First-principles data

At the DFT-PBEsol level, the (101) surface of TaNb2Si2 (P4/mbm) (12.3 Å film) shows a work function of 3.97 eV.

According to HSE12s, the (110) surface of Sc5SiS4 (I4/m) (17.5 Å film) has a work function of 2.48 eV.

According to DFT-HSE06, the PdRh2Ti3(101) surface (No. 123) (11.2 Å film) has a work function of 3.79 eV.

According to r2SCAN+rVV10, the CuMgP(10-10) surface (No. 189) (16.3 Å film) has a work function of 3.03 eV.

At the vdW-DF level, the BaAsF(001) surface (No. 63) (4.3 Å film) shows a work function of 3.16 eV.

According to DFT-HSE06, the AuBa2Si(11-20) surface (No. 160) (6.7 Å film) has a work function of 2.43 eV.

According to DFT-HSE06, the Pt2YLa(010) surface (No. 38) (11.5 Å film) has a work function of 3.17 eV.

At the r2SCAN+SOC level, the Bi6AuPd3Sb2(0001) surface (No. 148) (7.9 Å film) (remark: doubtful: the cells may differ in a second way, such as a distortion that only some of them made, so their differences needn't come from the stated change) shows a work function of 4.07 eV.

According to r2SCAN+rVV10, the (110) surface of IrCo2Al (P4/mmm) (3.7 Å film) has a work function of 4.64 eV.

According to DFT-PBEsol, the Mo2WTa(010) surface (No. 71) (4.5 Å film) has a work function of 4.61 eV.

At the DFT-r2SCAN level, a (10-10) film of Nb3Ti3GeSi2 (about 12 Å thick (on the ordered crystal's own axes), with Pb for the outermost Si) shows a work function of 4.25 eV.

According to DFT-HSE06, a (100) film of Mo4W4Ta (about 10 Å thick (on the ordered crystal's own axes), with Nb for the outermost Mo) has a work function of 4.00 eV.

At the r2SCAN+SOC level, the ZnZr4Hf(110) surface (No. 123) (8.9 Å film) shows a work function of 3.97 eV.

At the DFT-PBEsol level, a (0001) film of Zr2CuZn6 (about 11 Å thick (on the ordered crystal's own axes), with Mg for the outermost Zn) shows a work function of 3.96 eV.

At the DFT-r2SCAN level, the (100) surface of Rb2CrCl4 (I4/mmm) (12.4 Å film) shows a work function of 3.50 eV.

At the DFT-PBEsol level, the (10-10) surface of ScPd4Ga2Al (R-3m) (6.3 Å film) shows a work function of 4.05 eV.

At the DFT-PBEsol level, the (010) surface of InAuNiSn (C2/m) (6.2 Å film) shows a work function of 4.47 eV.

According to DFT-r2SCAN, the CeSbTe(001) surface (No. 129) (9.0 Å film) has a work function of 4.99 eV.

According to DFT-PBEsol, the (100) surface of La6ZnIn (I4/mmm) (10.6 Å film) has a work function of 3.03 eV.

At the DFT-r2SCAN level, the Nb8Ta(100) surface (No. 139) (14.7 Å film) shows a work function of 3.56 eV.

At the HSEsol level, a (010) film of AgRhSr4 (about 14 Å thick (on the ordered crystal's own axes), with Ba for the outermost Sr) shows a work function of 2.44 eV.

According to DFT-PBEsol, the Cu5AgNi(100) surface (No. 107) (3.9 Å film) has a work function of 4.47 eV.

At the DFT (LDA) level, the (010) surface of V7Ru5 (Cmmm) (6.3 Å film) shows a work function of 5.00 eV.

At the DFT-PBEsol level, the HgCu2GeS2Se2(110) surface (No. 42) (11.2 Å film) shows a work function of 5.21 eV.

According to DFT-HSE06, the Ag5Pt4(110) surface (No. 139) (12.0 Å film) has a work function of 5.30 eV.

According to HISS, a (100) film of InZrSc2 (about 13 Å thick ({110} on the underlying tetragonal axes)) has a work function of 3.58 eV.

At the DFT-r2SCAN level, the PtBa(11-20) surface (No. 194) (7.5 Å film) shows a work function of 2.56 eV.

According to r2SCAN+SOC, the Zn2AgPd8(100) surface (No. 12) (13.1 Å film) has a work function of 4.71 eV.

At the rMS-RPBEl level, the Al2IrHf(010) surface (No. 63) (19.1 Å film) shows a work function of 3.49 eV.

According to DFT-r2SCAN, the Sn3Au3K(001) surface (No. 59) (9.3 Å film) has a work function of 4.35 eV.

According to WC, the Zn2Ta3N(001) surface (No. 213) (6.9 Å film) has a work function of 4.08 eV.

At the DFT-PBEsol level, the (001) surface of FeGeO3 clinopyroxene (C2/c) (7.5 Å film) shows a work function of 5.01 eV.